Computed values

[r²SCAN ΔSCF] monoclinic ZrO2 [P21/c], C on O's site next to Ga on Zr's site, charge +1, on the O site with 3 Zr at 2.05 to 2.16 Å, atom: C with 2 O at 1.43 to 1.44 Å, 1 Ga at 1.89 Å and 1 Zr at 2.40 Å, part of the defect (remark: such values missed their lab check): initial-state contribution to the C 1s core-level shift relative to interstitial C in charge state +4 = -5.60 eV
[r²SCAN on r²SCAN+rVV10 geometries] amorphous HfO2 with 6.7 F atoms/nm², surface F atom (bonded to Hf, and to Ta of the adsorbate; 2.0 Å below the adsorbate-free surface's top heavy atom) beside intact adsorbed TaCl5, coverage 0.84 per nm² (remark: one small patch, and a learned potential made the glass; the surface is metastable, as it has a lower form): Bader charge on F in the ground state = -0.75 e, QTAIM charge of F in the presence of the core hole, including the hole's charge = -0.04 e
[LAK on r²SCAN geometries] a-GaZnO (Ga:Zn = 5:1), H atom (neighbours Ga at 1.74 Å (which has 4 O), Ga at 1.78 Å (4 O); nearest O at 2.43 and 2.44 Å) at an O vacancy holding one H (charge +1; as H on metal; the missing O was bonded to 3 Ga; nearest metals Ga at 1.8 Å, Ga at 1.8 Å, Ga at 2.0 Å, Zn at 2.9 Å and Ga at 3.0 Å) (remark: such values missed their lab check, which had only other elements; a learned potential made the glass): ²H QCC (C_Q) = 0.070 MHz, quadrupolar asymmetry = 0.04
[r²SCAN molecular dynamics] Si(111), with one H on each top Si atom, then modified (added HF: 2.6 per nm²), recoil ejection of Si2HF3 from the surface, kick along the outward normal to the group Si2HF3 as a whole, which has 2 Si-Si bonds to the surface and whose Si lies 2.96 Å below the highest atom, 1.15 nm² cell at 0 K, one trajectory after a recoil of 15.97 eV: Δz(Si2HF3, t = 80.8 fs) = 3.51 Å
[B3LYP-D4/C-PCM with no outer waters] VO(H2PO4)(H2O)4⁺ (aq), distorted octahedral, doublet, ligand bound by 1 phosphoryl O, protonated at phosphoryl O ×2; ligand, in any protonation state: phosphate: V–O bond length to the phosphoryl donor = 1.954 Å, length of the terminal V–oxo bond = 1.577 Å, d_min(V–OH2) = 2.040 Å, longest V–OH2 bond length = 2.359 Å
[DFT (r2SCAN)] normal Si–O bond near the interface of SiO2 on Si0.5Ge0.5(001) with its lattice strained to that of Si, 0.8 Å into the amorphous SiO2 from interface 1, total charge 0, reaction: Si-O + HF → Si-F + H-O (remark: one path at one site in one model; an end point may not be fully relaxed; not checked against measurements): activation barrier in the forward direction = 1.70 eV, activation energy of the reverse reaction = 0.39 eV, ΔE = E_final − E_initial = 1.30 eV
[HISS] a Se vacancy with added O near the interface of amorphous Al2O3 on monolayer WSe2, 1.6 Å into the monolayer WSe2 from interface 1 (remark: one site in one model; shallow levels aren't counted; includes a wider rearrangement of the stack): energetically favored charge state with EF at the top of the valence band of monolayer WSe2 = 0.00 e, stable charge state with the Fermi level at the conduction band minimum of monolayer WSe2 = -3 e
[ωB97M-V with measured sublimation enthalpies] reaction Pt(acac)2(g) + 3/4 (CH3)3CNH2(g) → Pt(s) + 7/4 Hacac(g) + 3/4 CH3C(CH2)NH2(g) + 3/4 C2H4(g) + 1/2 CO(g), Hacac: acetylacetone (enol), acac: acetylacetonate (remark: this method missed its lab check): ΔH_298K for the reaction = -0.07 eV
[harmonic transition-state theory on rev-vdW-DF2] reaction Cu(hfac)(cod)* → Cu(hfac)* + cod* on Al-terminated θ-CuAl2(001) precovered with 13.7 H per nm², 1.83 nm² cell, cod: 1,5-cyclooctadiene, hfac: hexafluoroacetylacetonate (remark: this method missed its lab check on clean surfaces' barriers; the barrier may be too high, as the path starts above the reactants' lowest state; the surface itself rearranges; the layer rearranges into a higher form than its reference, and a lower one may exist; may include a further rebuilding of the surface; the path may rise further; any barrier to entering the layer is left out; only an estimate, as no saddle converged; may be too fast, as any rise to the separated fragments isn't counted; further bonds break past the saddle): common logarithm of the reaction probability per surface collision from the gas phase at 300 °C, layer blocking not included = 0.0
[LC-ωPBE-D3(BJ)/SMD//B3LYP-D4] wet-etch cleavage of the Si-C bond of SiF3-C2H5 by F⁻ in water (cluster stand-in for an as-deposited or plasma-exposed low-k film), 3 further explicit waters, etchant at 1 mol/L, associative path (remark: this method missed its lab check; the change with temperature is unreliable): common logarithm of the transition-state theory (TST) rate per bond per second in 1 molar etchant at 80 °C = -8.1
[ωB97M-V//r²SCAN+rVV10] hexafluorobutadiene adsorbed on α-cristobalite SiO2(101) with 4.9 F per nm², coverage 0.61 per nm², intact (remark: not checked against measurements): ΔE_ads (negative means binding) = -0.46 eV
[LC-ωPBE-D3(BJ)/SMD//B3LYP-D4] H3PO4-mediated Si–N bond cleavage in the Si(NH2)2(OH)-NHSiH3 cluster model of SiN_x in water, 1 further explicit water, etchant at 1 mol/L, associative path (remark: this method missed its lab check; probably overstates the barrier, as another protonated group would leave first; ωB97M-V's Si-N barriers are far below those from measured etch rates): ΔG‡ at 25 °C (maximum rise in G from the reactants or any prior minimum) = 36.6 kJ mol⁻¹, common logarithm of the transition-state theory (TST) rate per bond per second in 1 molar etchant at 25 °C = 6.4
[r²SCAN molecular dynamics] AlAs [F-43m], recoiling Al atom, bonded to 4 As, 144-atom cell at 0 K, kicked along [-1 0.15 0.55], 46° from pointing at a bonded neighbour, on a line that passes 1.1 Å from the As atom 4.6 Å ahead, one trajectory after a recoil of 29.7 eV: E_kin of the PKA at 3.88 fs = 28.30 eV, E_kin of the PKA at 5.47 fs = 27.10 eV, E_kin of the PKA at 7.1 fs = 25.75 eV, E_kin of the PKA at 11.33 fs = 23.59 eV, E_kin of the PKA at 16.56 fs = 22.60 eV, E_kin of the PKA at 24.2 fs = 12.37 eV
[r²SCAN+rVV10] Ge(111) covered by 1 ML Br (one per top Ge atom), etch step (*Ge)3GeBr + HF(g) → (*Ge)3GeF + HBr(g) (HF replacing Br), 1.25 nm² cell: Ge-F separation at the saddle point (bond formed in the reaction) = 1.98 Å, Br-H separation at the saddle point (bond formed in the reaction) = 1.58 Å, F-H separation at the saddle point (bond broken in the reaction) = 1.26 Å, Ge-Br separation at the saddle point (bond broken in the reaction) = 2.91 Å, minimum possible magnitude of the TS imaginary frequency = 394 cm-1
[hybrid DFT (HSE06)] anatase TiO2, Hf at an interstitial site, in the lowest form on its migration path (remark: not checked against measurements): lowest diagonal component of the elastic dipole tensor in its principal axes, for charge state +4 and a Fermi level at the valence band edge (positive if it swells the crystal) = 27.8 eV, intermediate principal value of the force dipole tensor (elastic dipole, positive for dilation of the crystal) in the +4 charge state, EF at the valence band top = 37.9 eV, largest principal value of the elastic dipole tensor in charge state +4 with the Fermi level at the VBM (positive for lattice expansion) = 40.1 eV
[r²SCAN on HSE06 geometries] InGaZnO4 [P2/m], complex of a Zn-on-Ga antisite defect and Li at the Zn position, Ga and Zn ordered in rows, charge -1, spin 1/2, about C1 symmetry, nucleus: Ga with 4 O at 1.83 to 1.88 Å, 2.65 Å from the atom with the most spin (remark: the isotropic part lacks core polarization; in a test radical the isotropic part was over 25% off the all-electron value): isotropic hyperfine parameter a(⁶⁹Ga) = -40.7 MHz, ⁶⁹Ga anisotropic hyperfine parameter b (A∥ = a + 2b) = 0.25 MHz